First-principles data

We ran r2SCAN+D3(BJ) on BiSbTe$_5$ (space group Cm) (uniaxial strain ∥ [010]: -3%) and found that its theoretical smallest direct gap is 0.877 eV.